Calculated properties

Within HSE06, a two-dimensional (2D) nanosheet of Sn3S4Se2 (remark: doubtful) is found to have an E_vac − E_CBM of 4.87 eV.
The (110) face of pyrite-type MgTe2 [Pa-3, cubic] (5.0 Å thick layer) was studied in revTPSS, where its E_vac − E_CBM equals 3.89 eV.
The (010) face of InGaTe3 [P21/c, monoclinic] (8.1 Å thick layer) was studied in MS1, where its E_vac − E_CBM equals 4.20 eV.
The (11-20) face of SrPdF6 [R-3m, rhombohedral] (7.3 Å thick layer) was studied in PBEsol, where its E_vac − E_CBM equals 6.45 eV.
Within PBEsol+D3, the (010) face of orthorhombic AgInSe2 (17.1 Å thick layer) is found to have an E_vac − E_CBM of 4.85 eV.
The (010) surface of LiLa2SbO6 [P21/c] (5.7 Å film) was studied in vdW-DF-cx, where its E_vac − E_CBM equals 2.71 eV.
Within LDA, the (001) surface of orthorhombic CaTiO3 [Pnma] (10.7 Å film) is found to have an E_vac − E_CBM of 3.88 eV.
A sheet of TiS3 [Cmcm] (1 layer) was studied in rVV10, where its E_vac − E_CBM equals 5.21 eV.
Within BEEF-vdW, the (10-11) face of RaAs2O6 [P-31m, trigonal] (3.5 Å thick layer) is found to have an E_vac − E_CBM of 3.34 eV.
Within HSE06, the (110) face of Sr3BeN2O [P4/mmm, tetragonal] (13.2 Å thick layer) is found to have an E_vac − E_CBM of 1.51 eV.
Within HISS, a sheet of Sb6SeTe8 [C2/m] (1 layer) is found to have an E_vac − E_CBM of 4.19 eV.
Within rVV10, a two-dimensional (2D) nanosheet of BiSbSeTe2 [R-3m, rhombohedral] (2-layer) is found to have an E_vac − E_CBM of 4.86 eV.
The (100) face of In3Al2AsSb4 [C2, monoclinic] (19.8 Å thick layer) was studied in r²SCAN, where its E_vac − E_CBM equals 3.92 eV.
Within PBEsol, the (11-20) face of RuTlF6 [R-3m, rhombohedral] (7.7 Å thick layer) is found to have an E_vac − E_CBM of 6.77 eV.
A two-dimensional (2D) nanosheet of TaGaOCl4 [C2, monoclinic] (3-layer) was studied in TM, where its E_vac − E_CBM equals 5.08 eV.
Within BLYP, the (010) surface of Pb5CdSe6 [C2/m] (19.1 Å film) is found to have an E_vac − E_CBM of 3.65 eV.
The (001) surface of Ba2NbN3 [C2/c] (6.6 Å film) was studied in r2SCAN+D3(BJ), where its E_vac − E_CBM equals 1.35 eV.
Within r²SCAN, the (110) surface of Cs2KIrF6 [Fm-3m] (9.6 Å film) is found to have an E_vac − E_CBM of 1.65 eV.
The (11-20) surface of Ba2AuCuAs2 [P-6m2] (4.4 Å film) was studied in PBEsol, where its E_vac − E_CBM equals 2.35 eV.
Within PBEsol+SOC, the (11-20) face of FrKCl2 [R-3m, rhombohedral] (11.7 Å thick layer) is found to have an E_vac − E_CBM of 1.52 eV.
Within r²SCAN, the (010) face of Cd3HgS3Se [Cm, monoclinic] (8.4 Å thick layer) is found to have an E_vac − E_CBM of 4.31 eV.
The (010) face of MgCd2SSe2 [Imm2, orthorhombic] (12.6 Å thick layer) was studied in r²SCAN, where its E_vac − E_CBM equals 4.17 eV.
Within r²SCAN, the (11-20) surface of RbBiF6 [R-3] (3.9 Å film) is found to have an E_vac − E_CBM of 5.83 eV.
Within r2SCAN+rVV10, the (110) surface of Ga3As2Sb [Cmc21] (12.1 Å film) is found to have an E_vac − E_CBM of 3.88 eV.